Simulation summary

r2SCAN+rVV10 gives SF<sub>6</sub> on freestanding 1L-WS<sub>2</sub> (coverage 0.72 per nm², intact) a shortest nonbonded distance from adsorbate F to surface S of 3.38 Å and a largest change in S-F bond length on adsorption of -0.001 Å.